compound & system & functional & remark & result \\
\hline
Nb self-diffusion in bulk bcc Nb & - & DFT-PBEsol & the same calculation in r2SCAN missed its lab check & migration barrier of the Nb vacancy 0.40 eV; migration barrier of the Nb self-interstitial 0.21 eV \\
hydroxylated (0001) surface of wurtzite ZnO with 5.6 bridging OH groups per nm² & F atom (bonded to Zn of the surface; accepting 2 H bonds from O) of reacted NF3 (split into NO (with O from the slab, on O) and 3 × F (on Zn)), coverage 0.92 × 10¹⁴ cm⁻² & r²SCAN ΔSCF on r²SCAN+rVV10 geometries & not checked against measurements; the slab has an unscreened polarization field; other products may be lower & F 1s XPS chemical shift referenced to the F atom bonded to N in the free NF$_{3}$ molecule -7.15 eV; F 1s CLS in the initial-state approximation, relative to F bonded to N in isolated NF$_{3}$ molecules -5.32 eV; final-state contribution to the F 1s core-level shift relative to F bonded to N in gas-phase NF$_{3}$ -1.83 eV \\
wurtzite Al$_{0.67}$Sc$_{0.33}$N doped with 16.7% Y on the cation sites & (0001)-oriented film at -3% epitaxial strain, biaxial, one Al$_{24}$Sc$_{16}$Y$_{8}$N$_{48}$ special quasirandom structure, uniform switching through the hexagonal layered (h-BN-type) phase & HSE06 on r²SCAN+rVV10 geometries & not checked against measurements & ferroelectric switching barrier 335.4 meV per formula unit \\
product complex for the gas-phase protonolysis reaction Al(CH$_{3}$)$_{2}$Cl + HBr → Al(CH$_{3}$)$_{2}$Br + HCl & singlet state & ωB97X-D3(BJ) & - & entropy relative to the separated reactants at 298 K and 1 bar -127.3 J/(mol K); Hirshfeld fragment charge (first reactant) 0.11 e \\